First-principles data

Within MACE-MPA-0 (machine-learned potential), ZrWSi4 in F222 is found to have a modulus of rigidity (Hill average) of 107.4 GPa and an E_VRH of 267.5 GPa.